Calculated properties

## SnSO5 in C2/c
HSE06 results
ΔE_f: -1.50 eV/atom

## CaFeIrP2 in I-4m2, neutral P-on-Fe antisite, 25-atom cell
HSE06 results
DOS within ~0.4 eV of E_F: 0.215 states/eV per atom

## ZrVS4 in Pc
HSE06 results
largest single-site spin moment (m_max): 1.483 μ_B

## Ti3V2N4 in C2/m
PET-OMat-S (machine-learned potential) results
remark: without LO-TO splitting
ω_max(Γ): 660 1/cm

## Pb4SnSe5 in Immm, (100) surface, 8.6 Å film
HSE06 results
electron affinity: 3.33 eV

## Ag2GaGeTe4 in I-4, neutral Ga vacancy, 32-atom cell
PBEsol results
DOS within ~0.4 eV of E_F: 0.273 states/eV per atom

## Sc2Co3Si in P6_3/mmc, (10-10) surface plane, 8.6 Å film
PBEsol results
work function φ: 3.62 eV

## AgNCO in P2_1/m, Ge on the N site, 1 in 8
LDA results
remark: doubtful: it includes the strain energy of another functional's geometry
substitutional energy: 2.82 eV

## Ruddlesden-Popper Ba2ZrO4, Zn on the Zr site, 1 in 5
HSE06 results
remark: doubtful: it includes the strain energy of another functional's geometry
substitutional energy: 10.70 eV

## Sr2Pt2Al3 in C2/m
r2SCAN+SOC results
ΔE_f: -0.89 eV/atom

## NbW6Mo5 in Immm, (001) surface plane, 6.7 Å film
BEEF-vdW results
DOS within ~0.2 eV of E_F: 0.976 states/eV per atom

## TiNb10 in C2/m, (001) surface plane, 12.3 Å film
HISS results
DOS within ~0.2 eV of E_F: 1.032 states/eV per atom

## ilmenite ZnSnO3, Re on the Zn site, 1 in 8
BEEF-vdW results
total spin magnetic moment of the cell: 3 μ_B

## GaAl3BAs5 in R3m, Zn substituting for Ga, 1 in 4
PBEsol results
remark: doubtful: the moment doesn't fit the electron count, so bands are partly filled on this k-mesh
calculated HOMO-LUMO gap: 0.000 eV

## In2Ga2BAs5 in Cm, N substituting for As (site 2 of 5), 1 in 15
PET-MAD-S 1.6 (machine-learned potential) results
substitutional energy: 1.01 eV

## Y2NiN2 in I4/mmm, (110) surface, 9.7 Å film
r2SCAN+rVV10 results
surface energy σ: 1.40 J/m^2